Simulation summary

RbTiSe$_{2}$ in C2/c, (001)-oriented surface, 5.5 Å thick film | r²SCAN+rVV10 | electron affinity 3.98 eV
Y$_{8}$Te in P-62m, V$_{Y}^{×}$ center (13-fold site), in the yttrium-rich limit, using a cell of 27 atoms | PET-OMat-S (machine-learned potential) | defect formation energy 1.70 eV
AgTeCl$_{6}$ in Fm-3m | PBEsol | calculated E$_{g}$ 0.00 eV
lutetium scandate (LuScO$_{3}$) in Pnma, (100)-oriented surface, 8.4 Å thick film | HSE06 | surface energy per unit area 1.42 J/m^2
InAl$_{2}$B$_{2}$As$_{5}$ in Cm | HSE06 | calculated max. energy gap near E$_{F}$ 0.214 eV | calculated HOMO-LUMO energy gap ΔE$_{HL}$ 0.214 eV
ZrTiC in C2/m | r2SCAN | a 10.43 Å | b 3.223 Å | lattice parameter c 5.556 Å | crystallographic density D$_{x}$ 5.481 g/cm³ | average nearest-neighbour interatomic distance 2.178 Å | lattice angle β of the conventional cell 101.2 deg
Cs$_{2}$PdAuO$_{4}$ in Amm2, (010)-oriented surface, 7.8 Å thick film | r2SCAN | WF 3.81 eV
SrAuIn in Pnma, (010) surface, 7.1 Å film | HSE06 | calculated E$_{g}$ 0.00 eV
CaCuO$_{2}$ in Cmcm | PBEsol | mean atomic volume 12.3 Å³ per atom
SrRhBi in P2$_{1}$/m, (010)-oriented surface, 6.8 Å thick film | r2SCAN | surface energy per unit area 0.92 J/m^2
PrSF in P4/nmm, (100) surface, 5.8 Å film | HSEsol | magnetic moment per atom 0.44 μ_B/atom
LiCaSn in P-6m2, (11-20) surface, 7.3 Å film | PBEsol | surface energy per unit area 0.84 J/m^2
La$_{4}$AgIn in P4/mmm, (110)-oriented surface, 11.1 Å thick film | HSE06 (remark: doubtful: it includes the strain energy of another functional's geometry) | surface energy per unit area 0.68 J/m^2
Ti2NbSi6 in C222 | LDA (remark: doubtful: it includes the strain energy of another functional's geometry) | ΔH$_{f}$ -0.65 eV atom⁻¹
SrCuSF in P4/nmm, As$_{S}$ center, sublattice concentration 1/8 | HSE06 (remark: doubtful) | M$_{tot}$ per cell 1 μB
AgAuSn in F-43m, (110)-oriented surface, 6.8 Å thick film | HSE06 | calculated E$_{g}$ 0.00 eV